{"formula": "RbBeCmF6", "sg": "P21/m", "xc": "HSE06 hybrid DFT", "calculated Eg [eV]": 7.55}
{"formula": "NaHSeO4", "sg": "P21/c", "xc": "GW (G0W0@r2SCAN)", "calculated Eg [eV]": 7.72}
{"formula": "Hf3Ni4Sb4", "sg": "I-42m", "xc": "HSE06 hybrid DFT", "calculated Eg [eV]": 0.85}
{"formula": "C7H7NO5U", "sg": "P-1", "xc": "HSE06 hybrid DFT", "calculated Eg [eV]": 3.84}
{"formula": "KFeRhS3", "sg": "P2_1/m", "xc": "r2SCAN meta-GGA", "calculated Eg [eV]": 0.52}
{"formula": "YSc(AsO4)2", "sg": "I-4m2", "xc": "GW (G0W0@r2SCAN)", "calculated Eg [eV]": 6.96}
{"formula": "ThPaSbN2", "sg": "I4mm", "xc": "HSE06 hybrid DFT", "calculated Eg [eV]": 0.63}
{"formula": "AcReH9", "sg": "P6_3/mmc", "xc": "r2SCAN meta-GGA", "calculated Eg [eV]": 0.00}
{"formula": "Rb2PaNpSe4", "sg": "P2/m", "xc": "r2SCAN+rVV10", "calculated Eg [eV]": 0.00}
{"formula": "SrIn2P2", "sg": "R-3m", "xc": "HSE06 hybrid DFT", "calculated Eg [eV]": 0.93}
{"formula": "BaCrN3", "sg": "Cmcm", "xc": "r2SCAN meta-GGA", "calculated Eg [eV]": 0.00}
{"formula": "KBa4Sb3O12", "sg": "Im-3m", "xc": "r2SCAN meta-GGA", "calculated Eg [eV]": 2.89}
{"formula": "BiOS", "sg": "I4/mmm", "xc": "r2SCAN+rVV10", "calculated Eg [eV]": 0.58}
{"formula": "NiAlIO6", "sg": "P4_2nm", "xc": "HSE06 hybrid DFT", "calculated Eg [eV]": 3.05}
{"formula": "BaSn5Te7", "sg": "Cmcm", "xc": "r2SCAN+rVV10", "calculated Eg [eV]": 0.00}
{"formula": "DyPtSb", "sg": "F-43m", "xc": "r2SCAN meta-GGA", "remark": "4f levels left out", "calculated Eg [eV]": 0.44}
{"formula": "Fr2PaOCl5", "sg": "I4mm", "xc": "HSE06 hybrid DFT", "calculated Eg [eV]": 5.25}
{"formula": "Ni2Pt6Ga", "sg": "P42/mnm", "xc": "r2SCAN meta-GGA", "calculated Eg [eV]": 0.00}
{"formula": "Ra2OBrF", "sg": "P3m1", "xc": "HSE06 hybrid DFT", "calculated Eg [eV]": 3.65}
{"formula": "elpasolite Rb2NaErF6", "xc": "HSE06 hybrid DFT", "remark": "4f levels left out", "calculated Eg [eV]": 8.89}
{"formula": "KLiBaH4", "sg": "Cmcm", "xc": "HSE06 hybrid DFT", "calculated Eg [eV]": 3.91}
{"formula": "LiCeAc2S5", "sg": "Cmc2_1", "xc": "r2SCAN meta-GGA", "calculated Eg [eV]": 0.09}
{"formula": "mayenite electride (Ca6Al7O16)", "xc": "HSE06 hybrid DFT", "calculated Eg [eV]": 0.00}
{"formula": "RbMnPuCl6", "sg": "P-31c", "xc": "r2SCAN+U", "calculated Eg [eV]": 2.00}